First-principles data

- Mg3CdSe4 in P-43m: vdW-DF3-opt1 effective mass of electrons 0.16 m_e
- Mg2Zn3S2Te3 in R3m: LDA effective mass of electrons 0.16 m_e
- In3GaSe3S in Pm, sheet, 2 layers: r2SCAN+D3(BJ) effective mass of electrons 0.18 m_e
- Zn4P2BrCl in I-4: AM05 effective mass of electrons 0.18 m_e